strontium indium phosphide SrInP in No. 62 | PET-MAD-S 1.6 (machine-learned potential) | formation energy from the elements -0.93 eV atom⁻¹
intermetallic NbRuAu in No. 63, (100) facet, 4.6 Å film | HSE06 | computed band gap 0.00 eV
VCr3 in Cmcm | r2SCAN+rVV10 | mean density of states in a window of roughly ±0.2 eV centred on E$_{F}$ 0.502 states/eV per atom
intermetallic IrRh$_{2}$Al$_{3}$ in No. 123, neutral point defect Ir$_\text{Al}$ (next to 8 Rh), 24-atom cell | r²SCAN | average outward breathing displacement of the defect's nearest neighbours 0.051 Å | maximum host-atom displacement 0.055 Å
palladium silicide Pd$_{3}$Si in No. 82, point defect Ag$_\text{Pd}$ (14-fold site), 8.33% Ag | r²SCAN | lattice parameter a 9.801 Å | c 4.835 Å | average of the 14 shortest interatomic distances from the doping site 2.848 Å | atomic volume change ΔΩ/Ω$_{0}$ 1.406 %
lanthanum platinum palladium boride La$_{2}$Pt$_{6}$PdB in No. 166, point defect Y$_\text{La}$, 1 in 8 | rMS-RPBEl (remark: doubtful: it includes the strain energy of another functional's geometry) | substitution energy E$_{sub}$ 0.16 eV
TiAuAl2 in P4/mmm | HSE06 | K$_{0}$ 136 GPa
InGa2AlO6 in C2/c, (110) surface, 13.0 Å film | r2SCAN+rVV10 | E$_{vac}$ − E$_{CBM}$ 4.38 eV
intermetallic VRh$_{2}$Pt in No. 40 | HSE06 | mean density of states in a window of roughly ±0.4 eV centred on E$_{F}$ 0.581 states/eV per atom
Zn$_{2}$OS in No. 122, (110) facet, 5.2 Å film | SevenNet-0 (machine-learned potential) | surface energy 0.52 J/m2
AtBr$_{3}$ in No. 36 | SCAN+rVV10 | computed band gap 1.00 eV
Mg$_{2}$MnI$_{3}$Br$_{3}$ in No. 1 | rVV10 (remark: doubtful) | conduction-band effective mass 2.07 m₀
intermetallic ZrCu$_{3}$ in No. 194 | HSE06 | mean density of states in a window of roughly ±0.2 eV centred on E$_{F}$ 0.604 states/eV per atom
intermetallic La$_{4}$AlSn$_{3}$ in No. 25, neutral point defect Vac$_\text{La}$ (next to 1 Al and 6 Sn), 32-atom cell | r²SCAN | mean density of states in a window of roughly ±0.4 eV centred on E$_{F}$ 0.753 states/eV per atom
strontium hafnium sulfide Sr$_{2}$HfS$_{4}$ in No. 55, (100) facet, 14.6 Å film | HSE12s+SOC | computed band gap 2.50 eV
TaW$_{3}$S$_{5}$Se$_{3}$ in No. 1 | r2SCAN+D3(BJ) | mean density of states in a window of roughly ±0.4 eV centred on E$_{F}$ 0.243 states/eV per atom